{"compound": "wurtzite CdSe", "space_group": "P63mc", "observed": "formation enthalpy -143.8 kJ/mol (α, 298.15 K, second law evaluation, transpiration vapour pressure)", "method": "r²SCAN", "remark": "doubtful: it includes the strain energy of another functional's geometry", "enthalpy of formation [eV per atom]": -0.75}
{"compound": "hexagonal Li2CuSb", "space_group": "P63/mmc, #194", "method": "optB88-vdW", "enthalpy of formation [eV per atom]": -0.43}
{"compound": "cubic ScAu2In", "space_group": "Fm-3m, #225", "method": "DFT-LDA", "enthalpy of formation [eV per atom]": -0.70}
{"compound": "wurtzite ZnS", "space_group": "P63mc", "observed": "ZnS (sphalerite, F-43m): formation enthalpy -205.98 kJ/mol (298.15 K)", "method": "r²SCAN", "enthalpy of formation [eV per atom]": -0.98}